DFT results

Within r2SCAN ΔSCF on r2SCAN+rVV10 geometries, an N atom (in NH2; bonded to 2 H, and to C of the surface; accepting an H bond from O, donating an H bond to O) of reacted NH3 (split into CH5N (with CH3 from the slab, with no bond to the surface) and H (on O)) on SiO2(101) (α-cristobalite, 4.9 OCH3 nm⁻²) (coverage 0.61 per nm²) (remark: not checked against measurements; other products may be lower) is found to have a N 1s core-level shift with respect to N bound to 3 H atoms in gaseous NH3 of -1.11 eV, an initial-state contribution to the N 1s core-level shift relative to N bonded to 3 H in gas-phase NH3 of 0.54 eV and a final-state contribution to the N 1s core-level shift relative to N bonded to 3 H in gas-phase NH3 of -1.65 eV.

Within DD-PBE0 on HSE06 geometries, substitutional tellurium on the oxygen site (Te_O) in monoclinic hafnium dioxide [P21/c] (charge -1, spin 1/2, on the O site with 3 Hf at a mean 2.08 Å, about C1 symmetry, nucleus: Hf with 6 O at 2.10 to 2.24 Å and 1 Te at 2.58 Å, with the most spin) is found to have a site spin magnetisation (Voronoi-cell integration) of 0.357 electrons.